First-principles data

Within GW (G₀W₀@r²SCAN), AgGaSe2 (silver gallium selenide) in P-4m2 is found to have a computed band gap of 0.9 eV. In the lab, AgGaSe2 (I-42d) shows a band gap of 1.83 eV.
Within HSE, the (100) surface plane of intermetallic Nb2MoGa2 in P4/mbm (13.5 Å slab) is found to have a work function Φ of 4.3 eV.